Calculated properties

crystal & space group & system & functional & remark & displacement threshold Td for residual damage of any type [eV] & displacement threshold Td for generating any Frenkel pair [eV] \\
\hline
aluminium antimonide (AlSb) & #216 & Al primary knock-on atom (PKA), PKA coordinated by 4 Sb, 144-atom supercell, 0 K, recoil direction [-1 0.15 0.55], 46° from the direction to a bonded neighbor, impact parameter 1.2 Å with the Sb atom 5.0 Å ahead & r2SCAN molecular dynamics & not checked against measurements & 19.7 & 19.7 \\